Computed values

r²SCAN+rVV10 predicts that a proton bound to O at the 180° domain wall on (11-20) in R3c LiNbO3 (the Y wall, charge +1, defect at (0.875, 0.25, 0.625) of the non-polar parent's rhombohedral cell, one defect per 82 Å² of wall) (remark: not checked against measurements; uncorrected for its images' field, which can attract the wall) has an easier-direction activation barrier for a domain-wall step across the defect of 0.031 eV, a barrier to the wall stepping through the defect in the less favorable direction of 0.125 eV, an overall DW propagation barrier across the defect site (easier direction) of 0.570 eV and a highest overall energy barrier for domain-wall motion past the defect in the harder direction of 0.625 eV.
LAK on r²SCAN geometries predicts that an O atom (of a hydroxyl; neighbours Zn at 2.04 Å (which has 5 O), Zn at 2.09 Å (4 O), In at 2.22 Å (6 O); H at 1.011 Å; 1.01 Å from the defect) at an O vacancy holding two H (charge +2; as one H on metal and a hydroxyl; the missing O was bonded to 2 In and 1 Ga; nearest metals Ga at 1.7 Å, In at 2.1 Å, Zn at 3.2 Å, In at 3.3 Å and Zn at 3.4 Å) in amorphous In-Ga-Zn oxide (In:Ga:Zn = 5:1:6) (remark: such values missed their lab check; a learned potential made the glass) has a ¹⁷O C_Q of -3.71 MHz and a quadrupolar asymmetry of 0.50.
DFT (LDA) gives the P21/c monoclinic phase of HfO2 with Si dopants occupying 6.25% of cation sites (clamped to the polar phase's (001) plane at -3% biaxial strain, in its own lowest orientation, one quasi-random Hf30Si2O64 cell) (remark: not checked against measurements) an average clamped static dielectric constant of 17.1, a strain-clamped static relative permittivity normal to the film, longest cell axis out of plane and unique twofold axis in plane of 14.6, a direction-averaged optical permittivity of 4.97, a smallest principal component of the clamped static dielectric tensor of 14.4, an intermediate principal value of the clamped static dielectric tensor of 17.9 and a greatest principal value of the static relative permittivity tensor at zero strain change of 19.0.
optB88-vdW//rev-vdW-DF2 predicts that SiBrCl* → SiCl* + Br* on the Si-terminated tetragonal WSi2(112) surface (remark: the same calculation in rev-vdW-DF2 missed its lab check) has an activation energy from the adsorbed reactant of 0.19 eV.
scalar-relativistic LDA predicts that the Cs + Hf system (two neutral atoms in free space) (lowest electronic state found, relative to the separate atoms) (remark: not checked against measurements; lacks spin-orbit coupling, which matters here) has a V(r = 1.2 Å) of 134.0 eV, a V(r = 1.3 Å) of 91.42 eV, a V(r = 1.4 Å) of 62.37 eV, a V(r = 1.5 Å) of 42.51 eV, a V(r = 1.6 Å) of 29.11 eV and a V(r = 1.8 Å) of 13.30 eV.
rev-vdW-DF2 gives the reaction cyclo[C(CH2CH3)(Si)CHCHCHCH]* → (EtCp)* + Si* on Ni/Si-terminated NiSi(010) (axes b < a < c) (remark: this method missed its lab check) an activation energy from the adsorbed reactant of 0.53 eV.
BEEF-vdW on rescaled rev-vdW-DF2 geometries predicts that an interstitial C atom beneath the W(110) surface (1.8 C atoms/nm², most stable site up to 2.15 Å deep) (remark: the same calculation in rev-vdW-DF2 missed its lab check on pure metals) has a C absorption energy relative to CH4(g) − 2 H2(g) (negative if exothermic) of 2.22 eV and a ΔE relative to on-surface C of 1.33 eV.
RPBE//rev-vdW-DF2 gives cyclo[CH(Si)CHCHCHCH]* on Ni-terminated δ-Ni2Si(100) (b < a < c setting) (remark: the same calculation in rev-vdW-DF2 missed its lab check) an E_f [SiH4(g)/CH4(g)/H2(g) reference] of 5.39 eV.